Simulation summary

Rh3YSi2 [P6/mmm, no. 191] was studied in PBEsol, where its mean atomic volume equals 15.8 Å3/atom.
TaCaNO2 [P4/mmm, no. 123] was studied in SevenNet-l3i5 (machine-learned potential), where its mean atomic volume equals 13.1 Å3/atom.
TiCo2CuAlGa [Pmm2] (Pmm2 order with 50% unlike pairs) was studied in PBEsol, where its mean atomic volume equals 12.2 Å3/atom.
Within PBEsol, TaSrNO2 [Pmc21, no. 26] (+2% strain applied along the [010] axis) is found to have a mean atomic volume of 13.3 Å3/atom.
Within MACE-MPA-0+D3(BJ) (machine-learned potential), Zn3HgCdSe5 [Imm2, no. 44] (under biaxial strain of +3% in the (001) plane) is found to have a mean atomic volume of 25.6 Å3/atom.
Sn8PdAgNi4 [C2/m, no. 12] (under biaxial strain of -1% in the (001) plane) was studied in HISS, where its mean atomic volume equals 18.8 Å3/atom.
Rh4BiP3S4 [R3] was studied in HSE06, where its mean atomic volume equals 16.0 Å3/atom.
Within rev-vdW-DF2, MgAu2F12 [P-4m2] (at 2 GPa) is found to have a mean atomic volume of 14.5 Å3/atom.